| Compound | Space group | Method | Average volume per atom [Å3/atom] |
|---|---|---|---|
| AlIn2GaP4 | P-42m | DFT (LDA) | 22 |
| FeCoB2 | Pmn21 | DFT-PBE | 8 |